First-principles data

monoclinic PtCa2Ge2 (C2/m), neutral Pt on the Ge site (Pt(Ge)) (9-fold site), simulation box of 30 atoms | DFT (PBEsol) | electronic density of states near the Fermi level (within about 0.4 eV) 0.438 states/eV per atom
SbSe2, S substituting for Se (3-fold site) in a sheet, 1 in 48 | DFT (PBEsol) | a-axis lattice constant 4.037 Å | unit-cell parameter b 15.31 Å | separation of the outermost nuclei along the surface normal 3.223 Å | average nearest-neighbor distance at the 3-coordinate dopant site 2.647 Å | relative change in area per atom -0.123 %
tetragonal AgAu2 (I4/mmm), neutral Ag-site vacancy (V(Ag)), simulation box of 27 atoms | optPBE-vdW | electronic density of states near the Fermi level (within about 0.4 eV) 0.264 states/eV per atom
trigonal AlCo2Si2 (P-3m1), Sb incorporated on the Al sublattice (Sb(Al)), 1 out of 6 | r2SCAN meta-GGA | electronic density of states near the Fermi level (within about 0.4 eV) 0.257 states/eV per atom
Hf2SnS6 (P-31m), sheet, 1 layer | optB88-vdW | electron band mass 0.38 m0
tetragonal Cd4BeTe5 (I-4), Au incorporated on the Cd sublattice (Au(Cd)), 1 out of 12 | r2SCAN meta-GGA | a-axis lattice constant 10.00 Å | lattice constant c 6.368 Å | average nearest-neighbor distance at the 4-coordinate dopant site 2.741 Å | change in average atomic volume -1.157 %
V4AuC2S (P-6m2), Ti substituting for V (site 2 of 2), 1 in 16 | optPBE-vdW | electronic density of states near the Fermi level (within about 0.4 eV) 0.655 states/eV per atom
monoclinic Zn5CdS4Se2 (Pm), neutral Zn-site vacancy (V(Zn)) (site 3 of 5), 24-atom cell, chemical potentials of the pure elements | BEEF-vdW | formation enthalpy 3.74 eV
Sc2Bi2Sb2Te9 (Cm) | MACE-MPA-0+D3(BJ) (machine-learned potential) (remark: without LO-TO splitting) | ω_max(Γ) 211 cm-1
cubic Co2Mn (Fd-3m), Cr incorporated on the Mn sublattice (Cr(Mn)), 1 out of 8 | DFT (PBEsol) | electronic density of states near the Fermi level (within about 0.4 eV) 1.254 states/eV per atom | spin polarization ratio near the Fermi energy -21.34 % | net spin magnetization integrated over the cell 51.95 Bohr magnetons | largest atomic spin magnetic moment 3.440 Bohr magnetons
rhombohedral LaCsTe2(11-20) (R-3m), d_slab = 7.0 Å | HSE06 hybrid DFT | electron affinity χ 2.47 eV
orthorhombic Zr4CN2O (Cmmm) | SevenNet-0 (machine-learned potential) | average volume per atom 12.5 Å³/atom